At the r2SCAN meta-GGA level, KB3S5 (P1, No. 1) (+2.4% uniaxial strain along [010], other dimensions held) shows an E_strain of 5.061 meV per atom and a uniaxial stress (tension positive) of 3.161 GPa. At the r2SCAN meta-GGA level, LiRhS2 (P-3m1) (+1.5% shear strain between [0001] and [1-100]) shows an E_strain of 0.352 meV per atom and a tangential stress of 0.477 GPa. At the DFT (PBEsol) level, CdSiN2 (I-42d, No. 122) (-0.75% biaxial strain in the (001) plane) shows an E_strain of 0.915 meV per atom and a mean biaxial stress (tension positive) of -1.636 GPa. At the PBEsol+D3(BJ) level, ordered Mg0.25Cd0.75S (P3m1, No. 156) (+1.5% uniaxial strain along [0001]) shows an E_strain of 0.878 meV per atom and a uniaxial stress (tension positive) of 0.859 GPa.